## orthorhombic CuVS3 (space group Pnma, #62)
r2SCAN results
volume: 18 Å³/atom